With optB88-vdW//r2SCAN+rVV10, we obtain for MoCl5 adsorbed on a full inhibitor layer of aniline (bound by aniline → C6H6N* + H*; 1.7 per nm²) on bare amorphous HfO2 (1.19 nm² cell) (remark: not checked against measurements; includes a rearrangement of the surface; one patch of a glass that a learned potential made) an adsorption energy for molecular (undissociated) adsorption, negative if favourable of -2.48 eV.